crystal, case, method, remark, result
"aqueous oxidation of the Si-Ge bond of Si(OH)2-Ge on an edge of a ten-atom cage cut from silicon and capped with H, as on a (100) face, with Si elsewhere (a cluster model of SiGe) by H2O2", "3 further explicit waters, etchant at 1 mol/L, multistep oxidation", PBE0-D3(BJ)/SMD//B3LYP-D4, this method missed its lab check, "reactant-complex free energy at 25 °C, referenced to the free reactants 9.2 kJ/mol; free energy of intermediate 1 (adduct) at 25 °C with respect to the separated reactants 56.7 kJ/mol; ΔG(TS2, 2 H transfers) vs. separated reactants at 25 °C 68.0 kJ/mol; free energy of intermediate 2 (an adduct) with respect to the isolated reactants at 25 °C 52.0 kJ/mol; Gibbs energy of the third transition state relative to the separated reactants (Ge-O forms, Si-Ge breaks, O-O breaks and 3 H transfers, 25 °C) 67.5 kJ/mol; Gibbs free energy of the product complex relative to the separated reactants at 25 °C -417.0 kJ/mol"
aqueous oxidation of the Si-Si bond of Si(OH)3-Si(OH)3 (a cluster model of silicon) by peracetic acid, "3 further explicit waters, etchant at 1 mol/L, multistep oxidation", ωB97M-V/C-PCM//B3LYP-D4, this method missed its lab check, "reactant-complex free energy at 25 °C, referenced to the free reactants 17.9 kJ/mol; G_rel of the 1st TS (forming Si–O bond, 25 °C, zero at separated reactants) 90.1 kJ/mol; Gibbs free energy change for forming the intermediate adduct from the separated reactants at 25 °C 77.5 kJ/mol; ΔG(TS2) vs. separated reactants (Si–O formation, Si–Si and O–O scission, H transfer, 25 °C) 88.4 kJ/mol; Gibbs free energy of the product complex relative to the separated reactants at 25 °C -589.6 kJ/mol"
the aqueous cleavage of the Si-O bond of SiF3-OHf(OH)3 (a cluster model of a silicate of Hf) by HF2⁻, "3 further explicit waters, etchant at 1 mol/L, associative path", ωB97M-V/SMD//B3LYP-D4, "this method missed its lab check; includes the metal's uptake of water; the metal may hold too few waters; forms with a further bridge, which can be much lower, were left out", "reactant-complex free energy at 25 °C, referenced to the free reactants -49.8 kJ/mol; G_rel of the 1st TS (forming Si–F bond, 25 °C, zero at separated reactants) -42.5 kJ/mol; free energy of intermediate 1 (adduct) at 25 °C with respect to the separated reactants -76.1 kJ/mol; free energy of the Si–F bond-forming/H-transfer transition state TS2 at 25 °C relative to the reactants at infinite separation -35.4 kJ/mol; free energy of intermediate 2 (an adduct) with respect to the isolated reactants at 25 °C -73.5 kJ/mol; relative free energy of TS3 (2 H transfers, 25 °C, isolated reactants = 0) -45.9 kJ/mol"
aqueous cleavage of the Si-N bond of Si(OPO(OH)2)(OH)2-NHSiH3 (a cluster model of nitride in phosphoric acid) by HF with H3PO4, "3 further explicit waters, etchant at 1 mol/L, its parts already together, associative path", r2SCAN-D4/SMD//B3LYP-D4, this method missed its lab check, "reactant-complex free energy at 25 °C, referenced to the free reactants -13.9 kJ/mol; G_rel of the 1st TS (forming Si–O bond, 25 °C, zero at separated reactants) 12.6 kJ/mol; free energy of intermediate 1 (adduct) at 25 °C with respect to the separated reactants -20.6 kJ/mol; free energy of the Si–F bond-forming/H-transfer transition state TS2 at 25 °C relative to the reactants at infinite separation 4.6 kJ/mol; free energy of intermediate 2 (an adduct) with respect to the isolated reactants at 25 °C -54.7 kJ/mol; Gibbs free energy change from the isolated reactants to transition state 3 (silicon–oxygen bond scission) at 25 °C -4.6 kJ/mol"
W–N bond breaking by OH⁻(aq) in the WO₂(OH)-NHWO₂OH cluster model of an oxidized W nitride surface, "3 further explicit waters, etchant at 1 mol/L, hydrolysis", LC-ωPBE-D3(BJ)/SMD//B3LYP-D4, "this method missed its lab check; includes the metal's uptake of water; the metal may hold too few waters; forms with a further bridge, which can be much lower, were left out", "reactant-complex free energy at 25 °C, referenced to the free reactants -117.4 kJ/mol; ΔG‡ (W–N cleavage, 25 °C, vs. separated reactants) -103.2 kJ/mol; Gibbs free energy of the product complex relative to the separated reactants at 25 °C -183.0 kJ/mol"
"Si-Si bond of Si(OH)-Si at a corner of an H-terminated ten-atom silicon cluster (a (111) surface model), oxidized by the ClO⁻ anion in water", "3 further explicit waters, etchant at 1 mol/L, one-step oxidation", LC-ωPBE-D3(BJ)/SMD//B3LYP-D4, this method missed its lab check, "reactant-complex free energy at 25 °C, referenced to the free reactants 15.0 kJ/mol; Gibbs energy of the transition state relative to the separated reactants (2 Si-O bonds form, Si-Si breaks and O-Cl breaks, 25 °C) 47.5 kJ/mol; Gibbs free energy of the product complex relative to the separated reactants at 25 °C -449.2 kJ/mol"
the aqueous cleavage of the Zr-O bond of Zr(OH)3-OZr(OH)3 (a cluster model of ZrO2) by HF2⁻, "3 further explicit waters, etchant at 1 mol/L, a path on which the metal first binds the new group", r2SCAN-D4/SMD//B3LYP-D4, "this method missed its lab check; includes the metal's uptake of water; the metal may hold too few waters; forms with a further bridge, which can be much lower, were left out", "reactant-complex free energy at 25 °C, referenced to the free reactants -60.2 kJ/mol; G_rel of the 1st TS (forming Zr–F bond, 25 °C, zero at separated reactants) -43.4 kJ/mol; relative free energy ΔG of IM1 at 25 °C (bond still intact, new ligand other than water at the metal centre, separated reactants taken as zero) -111.9 kJ/mol; Gibbs free energy change ΔG on going from the separated reactants to the second TS (Zr–F bond formation) at 25 °C -80.4 kJ/mol; G(INT2) − G(separated reactants) at 25 °C (bond intact, new non-aqua ligand on the metal) -145.9 kJ/mol; Gibbs energy of the third transition state relative to the separated reactants (Zr-O forms and Zr-O breaks, 25 °C) -103.1 kJ/mol"
reaction of the F⁻ anion with the silicon nitride model compound Si(NH₂)₂(OH)-NHSiH₃ to break the Si–N bond under aqueous conditions, "no further explicit waters, etchant at 1 mol/L, associative path", PBE0-D3(BJ)/SMD//B3LYP-D4, "this method missed its lab check; with so few waters the separated reactants lie too high, so the etchant seems too reactive", "reactant-complex free energy at 25 °C, referenced to the free reactants -29.4 kJ/mol; G_rel of the 1st TS (forming Si–F bond, 25 °C, zero at separated reactants) 12.0 kJ/mol; Gibbs free energy change for forming the intermediate adduct from the separated reactants at 25 °C -21.4 kJ/mol; ΔG(separated reactants → TS2) for Si–N bond cleavage with transfer of hydrogen at 25 °C 42.7 kJ/mol; Gibbs free energy of the product complex relative to the separated reactants at 25 °C -35.2 kJ/mol"
aqueous-phase silicon–oxygen bond scission by H₃PO₄ in silicon oxynitride modeled as the Si(OH)₃-OSi(NH₂)₃ cluster, "3 further explicit waters, etchant at 1 mol/L, associative path", LC-ωPBE-D3(BJ)/SMD//B3LYP-D4, this method missed its lab check, "reactant-complex free energy at 25 °C, referenced to the free reactants -25.4 kJ/mol; G_rel of the 1st TS (forming Si–O bond, 25 °C, zero at separated reactants) 20.9 kJ/mol; Gibbs free energy change for forming the intermediate adduct from the separated reactants at 25 °C 5.6 kJ/mol; G(TS2) − ΣG(isolated reactants) for Si–O bond breaking with 2 H transfers at 25 °C 36.2 kJ/mol; Gibbs free energy of the product complex relative to the separated reactants at 25 °C -15.8 kJ/mol"
the aqueous oxidation of the Si-Si bond of Si(SiH3)(OH)2-SiH3 (a cluster model of silicon) by HO2⁻, "1 further explicit water, etchant at 1 mol/L, multistep oxidation", r2SCAN-D4/SMD//B3LYP-D4, "this method missed its lab check; with so few waters the separated reactants lie too high, so the etchant seems too reactive", "reactant-complex free energy at 25 °C, referenced to the free reactants -19.3 kJ/mol; Gibbs free energy change for forming the intermediate adduct from the separated reactants at 25 °C -16.5 kJ/mol; ΔG(TS2) vs. separated reactants (Si–O formation, Si–Si and O–O scission, H transfer, 25 °C) -32.5 kJ/mol; Gibbs free energy of the product complex relative to the separated reactants at 25 °C -554.1 kJ/mol"
aqueous-phase oxidation by the ClO⁻ anion of the Si-Si bond in SiF₂-Si on a silicon (100) surface modeled by an edge of a ten-atom silicon cage with H termination, "3 further explicit waters, etchant at 1 mol/L, one-step oxidation", ωB97M-V/C-PCM//B3LYP-D4, this method missed its lab check, "reactant-complex free energy at 25 °C, referenced to the free reactants 33.6 kJ/mol; Gibbs free energy of the product complex relative to the separated reactants at 25 °C -482.6 kJ/mol"
breaking of the silicon-silicon bond in Si(SiH₃)F₂-SiH₃ (a molecular model of silicon) by the F⁻ ion in water, "6 further explicit waters, etchant at 1 mol/L, associative path", ωB97M-V/C-PCM//B3LYP-D4, this method missed its lab check, "reactant-complex free energy at 25 °C, referenced to the free reactants 13.1 kJ/mol; Gibbs energy of the first transition state relative to the separated reactants (Si-F forms and Si-O forms, 25 °C) 52.1 kJ/mol; free energy of intermediate 1 (adduct) at 25 °C with respect to the separated reactants 5.6 kJ/mol; G_rel of the second TS (Si–Si bond rupture, 25 °C, zero at the isolated reactants) 48.6 kJ/mol; G_rel of intermediate 2 after bond scission and attachment of a new group to the center (25 °C, reference: separated reactants) 33.7 kJ/mol; TS3 free energy referenced to the free reactants (H transfer, 25 °C) 28.4 kJ/mol"
B–O scission by H₃PO₄(aq) + H₃O⁺(aq) in borosilicate glass modeled as the B(OH)₂–OSi(OH)₃ cluster, "3 further explicit waters, etchant at 1 mol/L, its parts already together, associative path", ωB97M-V/SMD//B3LYP-D4, this method missed its lab check, "reactant-complex free energy at 25 °C, referenced to the free reactants 22.2 kJ/mol; G_rel of the 1st TS (forming B–O bond, 25 °C, zero at separated reactants) 53.9 kJ/mol; free energy of intermediate 1 (adduct) at 25 °C with respect to the separated reactants 42.3 kJ/mol; free energy of intermediate 2 (an adduct) with respect to the isolated reactants at 25 °C 63.0 kJ/mol; Gibbs free energy of the product complex relative to the separated reactants at 25 °C 41.7 kJ/mol"
aqueous cleavage of the Si-C bond of SiF3-CH2SiH3 (a cluster model of SiC or SiCO) by water (helped by NH3), "3 further explicit waters, etchant at 1 mol/L, associative path", r2SCAN-D4/SMD//B3LYP-D4, this method missed its lab check, "reactant-complex free energy at 25 °C, referenced to the free reactants 29.5 kJ/mol; ΔG‡(TS1) vs. separated reactants (Si–O formation + H transfer, 25 °C) 30.5 kJ/mol; Gibbs free energy change for forming the intermediate adduct from the separated reactants at 25 °C -21.5 kJ/mol; relative free energy of the second TS (reference: separated reactants), Si–O bond forming and Si–C bond breaking with transfer of H, 25 °C 100.4 kJ/mol; Gibbs free energy of the product complex relative to the separated reactants at 25 °C -119.0 kJ/mol"
aqueous oxidation of the Si-H bond of Si(SiH₃)₂F-H (a cluster model of silicon) by peracetic acid with HF, "3 further explicit waters, etchant at 1 mol/L, its parts already together, multistep oxidation", ωB97M-V/SMD//B3LYP-D4, this method missed its lab check, "reactant-complex free energy at 25 °C, referenced to the free reactants 20.6 kJ/mol; Gibbs free energy change for forming the intermediate adduct from the separated reactants at 25 °C 36.9 kJ/mol; relative Gibbs free energy of transition state 2 vs. separated reactants, H–O bond forming, Si–H and O–O bonds breaking and 2 H transfers, at 25 °C 99.1 kJ/mol; Gibbs free energy of the product complex relative to the separated reactants at 25 °C -426.1 kJ/mol"
reaction in water in which HF and H₃O⁺ jointly split the Ge–N bond of a GeF₃-NH₂ cluster mimicking an oxidized germanium nitride surface, "3 further explicit waters, etchant at 1 mol/L, its parts already together, associative path", r2SCAN-D4/SMD//B3LYP-D4, this method missed its lab check, "reactant-complex free energy at 25 °C, referenced to the free reactants 23.6 kJ/mol; ΔG‡(TS1) vs. separated reactants (Ge–F formation + H transfer, 25 °C) 30.6 kJ/mol; free energy of intermediate 1 (adduct) at 25 °C with respect to the separated reactants -15.2 kJ/mol; free energy of intermediate 2 (an adduct) with respect to the isolated reactants at 25 °C -54.7 kJ/mol; G(TS3) − ΣG(isolated reactants) for Ge–O bond making with H transfer at 25 °C -48.4 kJ/mol; relative free energy ΔG of the adduct INT3 at 25 °C with the separated reactants as reference -97.5 kJ/mol"